Calculated properties

Q: What does r²SCAN on HSE06 geometries give for the Li-Hf pair (Li_Al–Hf_Al) in 2H-AlN (charge 0, spin 1/2, about C1 symmetry, nucleus: N with 3 Al at 1.89 to 1.91 Å and 1 Li at 2.26 Å, with the most spin) (remark: in a test radical the isotropic part was over 25% off the all-electron value)?
A: The isotropic ¹⁴N hyperfine coupling a is 42.6 MHz and the axial ¹⁴N hyperfine coupling b (A∥ = a + 2b) is 34.5 MHz.

Task: estimate the PBEsol on HSE06 geometries result for the vacancy-Sn pair (V_Ga–Sn_Ga) in wurtzite GaN (charge +1, spin 3/2, about Cs symmetry, nucleus: N with 3 Ga at 1.93 to 1.95 Å, 3.63 Å from the atom with the most spin) (remark: the ground state is unsure).
Answer: isotropic ¹⁴N hyperfine coupling a 7.71 MHz, axial ¹⁴N hyperfine coupling b (A∥ = a + 2b) 9.96 MHz, quadrupole coupling eQVzz/h of ¹⁴N 2.60 MHz and net spin on the atom (in its Voronoi cell) 0.670 electrons

Task: estimate the DD-PBE0 on HSE06 geometries result for the vacancy-O pair (V_B–O_N) in BN (F-43m) (charge -1, spin 1/2, about Cs symmetry, nucleus: N with 3 B at 1.51 to 1.52 Å, with the most spin).
Answer: isotropic ¹⁴N hyperfine coupling a 52.8 MHz, axial ¹⁴N hyperfine coupling b (A∥ = a + 2b) 33.1 MHz, quadrupole coupling eQVzz/h of ¹⁴N 2.22 MHz and net spin on the atom (in its Voronoi cell) 0.618 electrons